rhombohedral ZnInGaO$_4$ (IGZO) [R3m], Zr$_{\mathrm{Zn}}$, ordered host, 1×10²⁰ defects per cm³ in charge state +2, at 300 K, within the RTA, excluding free-carrier scattering / HSE06 (partly with r2SCAN force constants) + T-matrix and Boltzmann transport (remark: the same calculation in r2SCAN missed its lab check on dopants that give free carriers; the defect's scattering is probably a little low; the real, disordered material conducts heat much less well) / cutoff phonon mean free path for 50% accumulation of κ$_{lat}$: 180 nm